Computed values

| Formula | Symmetry | System | measured | Method | Remark | Result |
|---|---|---|---|---|---|---|
| ordered ScSn0.75Ge0.25 | Pmm2 | ε_[001] = -3%, uniaxial | - | DFT-PBEsol | - | density of electronic states g(E) within roughly 0.2 eV on either side of the Fermi level 0.585 states/eV per atom; strain energy E_s 11.79 meV/atom; applied uniaxial stress (σ > 0 for tension) -5.714 GPa |
| lutetium copper phosphide LuCu3P2 | P-3m1 | - | - | rev-vdW-DF2 | - | density of electronic states g(E) within roughly 0.2 eV on either side of the Fermi level 0.082 states/eV per atom |
| intermetallic Nb5MnPt4 | P4/mmm | fixed Nb5MnRh4 cell | - | DFT (r2SCAN) | - | density of electronic states g(E) within roughly 0.2 eV on either side of the Fermi level 0.768 states/eV per atom |
| Ag4Sn | C2/m | +3.6% biaxial strain in the (100) plane | - | rSCAN | - | density of electronic states g(E) within roughly 0.2 eV on either side of the Fermi level 0.256 states/eV per atom |
| In3BN2P2 | P3m1 | -1.2% (0001) biaxial strain | - | MS1 | - | density of electronic states g(E) within roughly 0.2 eV on either side of the Fermi level 0.096 states/eV per atom; strain energy E_s 3.413 meV/atom; average in-plane stress (tensile positive) -2.286 GPa |
| intermetallic InCuSn8 | C222 | fixed CuAuSn8 cell | - | DFT (r2SCAN) | doubtful | density of electronic states g(E) within roughly 0.2 eV on either side of the Fermi level 0.439 states/eV per atom |
| Pb6Si3C | R3m | - | - | DFT (LDA) | - | density of electronic states g(E) within roughly 0.2 eV on either side of the Fermi level 0.253 states/eV per atom |
| intermetallic BaPd2Zn5 | Immm | fixed BaPd2Al5 cell | - | WC | - | density of electronic states g(E) within roughly 0.2 eV on either side of the Fermi level 0.454 states/eV per atom |
| intermetallic RuPtAgAl | F-43m | - | - | AM05 | doubtful: the average over energy may be far from the value at the Fermi level itself, and can even change the other way | density of electronic states g(E) within roughly 0.2 eV on either side of the Fermi level 1.153 states/eV per atom |
| intermetallic PuMn2 | Fd-3m | - | - | HISS | - | density of electronic states g(E) within roughly 0.2 eV on either side of the Fermi level 1.015 states/eV per atom |
| RuCu8 | I4/mmm | - | - | DFT-PBEsol | - | density of electronic states g(E) within roughly 0.2 eV on either side of the Fermi level 0.681 states/eV per atom |
| Co5Ga4Al | P4/mmm | -1.5% uniaxial strain along [110] | - | r2SCAN+rVV10 | doubtful: the average over energy may be far from the value at the Fermi level itself, and can even change the other way | density of electronic states g(E) within roughly 0.2 eV on either side of the Fermi level 0.532 states/eV per atom |
| intermetallic TiZnAl | P63/mmc | ε_[1-100] = -2%, uniaxial | - | DFT-PBEsol | doubtful | density of electronic states g(E) within roughly 0.2 eV on either side of the Fermi level 0.507 states/eV per atom |
| hafnium telluride Hf3Te2 | I4/mmm | +1.2% (001) biaxial strain | - | rVV10 | - | density of electronic states g(E) within roughly 0.2 eV on either side of the Fermi level 0.586 states/eV per atom; strain energy E_s 4.196 meV/atom; average in-plane stress (tensile positive) 2.154 GPa |
| manganese bismuth oxide MnBiO3 | Pm-3m | - | MnBiO3 (monoclinic perovskite, C2): ordered moment 3.2 μB (for Mn, 20 K, neutron powder diffraction) | WC | - | density of electronic states g(E) within roughly 0.2 eV on either side of the Fermi level 0.280 states/eV per atom; spin polarization around the Fermi energy -19.07 %; maximum local spin moment 3.047 μ_B |
| α-Hg | R-3m | - | - | DFT (r2SCAN) | doubtful: it relaxed to a cell whose proportions differ from the given one's by over 8% | density of electronic states g(E) within roughly 0.2 eV on either side of the Fermi level 0.287 states/eV per atom; mean magnitude of the group velocity on the Fermi surface 11.97 10⁵ m/s |
| intermetallic TaMoCo4Al2 | P4/mmm | +0.75% (001) biaxial strain | - | MGGAC | - | density of electronic states g(E) within roughly 0.2 eV on either side of the Fermi level 0.300 states/eV per atom; spin polarization around the Fermi energy 95.18 %; maximum local spin moment 1.308 μ_B |
| ordered Zr0.5Ti0.5N | C2/m | - | - | DFT (r2SCAN) | - | density of electronic states g(E) within roughly 0.2 eV on either side of the Fermi level 0.400 states/eV per atom |
| cubic Ti3Sb | - | -1.6% (001) biaxial strain | - | DFT (LDA) | - | density of electronic states g(E) within roughly 0.2 eV on either side of the Fermi level 1.711 states/eV per atom |
| gold tin antimonide Au2SnSb2 | R-3m | under biaxial strain of +3% in the (0001) plane, other dimensions fixed | - | r2SCAN+SOC | - | density of electronic states g(E) within roughly 0.2 eV on either side of the Fermi level 0.452 states/eV per atom |
| Hf2CN | C2/m | - | - | DFT-PBEsol | - | density of electronic states g(E) within roughly 0.2 eV on either side of the Fermi level 0.219 states/eV per atom |
| intermetallic TaMoCo3Al3 | Pmm2 | - | - | rVV10 | - | density of electronic states g(E) within roughly 0.2 eV on either side of the Fermi level 0.800 states/eV per atom; spin polarization around the Fermi energy -18.76 %; maximum local spin moment 1.349 μ_B; magnetocrystalline anisotropy energy (MAE, easy axis positive) 0.000 meV/atom; K_u 0.001 MJ/m³; orbital magnetic moment μ_L of the most magnetic species 0.044 μ_B |
| PtNi4Al5 | P4/m | -2% biaxial strain in the (001) plane | - | DFT (r2SCAN) | - | density of electronic states g(E) within roughly 0.2 eV on either side of the Fermi level 0.393 states/eV per atom; strain energy E_s 4.211 meV/atom; average in-plane stress (tensile positive) -2.326 GPa |
| intermetallic ThBi | R-3m | ε_[0001] = +1%, uniaxial | - | DFT (LDA) | - | density of electronic states g(E) within roughly 0.2 eV on either side of the Fermi level 1.038 states/eV per atom; mean magnitude of the group velocity on the Fermi surface 5.621 10⁵ m/s |
| ordered Ba0.5Sr0.5Ge2 | P2/m | fixed BaSrSi4 cell | - | DFT-PBEsol | - | density of electronic states g(E) within roughly 0.2 eV on either side of the Fermi level 0.120 states/eV per atom |
| intermetallic LiAu4Sn | F-43m | - | - | DFT (r2SCAN) | - | density of electronic states g(E) within roughly 0.2 eV on either side of the Fermi level 0.546 states/eV per atom |
| ordered Co2AlSi1.5Ge0.5 | Cm | - | - | DFT (LDA) | - | density of electronic states g(E) within roughly 0.2 eV on either side of the Fermi level 0.303 states/eV per atom |
| intermetallic Co2Ni2Cu3 | Imm2 | ε_[001] = -1%, uniaxial | - | hybrid DFT (HSE06) | - | density of electronic states g(E) within roughly 0.2 eV on either side of the Fermi level 0.340 states/eV per atom; spin polarization around the Fermi energy -33.91 %; maximum local spin moment 2.206 μ_B |
| yttrium nickel manganese germanide Y2Ni3MnGe4 | P-4m2 | -0.8% (001) biaxial strain | - | DFT (r2SCAN) | - | density of electronic states g(E) within roughly 0.2 eV on either side of the Fermi level 0.453 states/eV per atom; maximum local spin moment 3.666 μ_B; average in-plane stress (tensile positive) -1.374 GPa |
| intermetallic ZrFePd2 | I4/mmm | - | - | hybrid DFT (HSE06) | - | density of electronic states g(E) within roughly 0.2 eV on either side of the Fermi level 0.433 states/eV per atom; spin polarization around the Fermi energy -22.75 %; modulus of rigidity (Hill average) 58.20 GPa; Hill Young's modulus E_H 154.6 GPa; C11 184.6 GPa; C12 121.0 GPa |
| strontium nickel oxide SrNiO2 | Cmcm | - | - | DFT-PBEsol | - | density of electronic states g(E) within roughly 0.2 eV on either side of the Fermi level 0.689 states/eV per atom; spin polarization around the Fermi energy -43.02 %; maximum local spin moment 1.169 μ_B |
| NiGeS3 | P-31m | - | - | hybrid DFT (HSE06) | doubtful | density of electronic states g(E) within roughly 0.2 eV on either side of the Fermi level 0.136 states/eV per atom |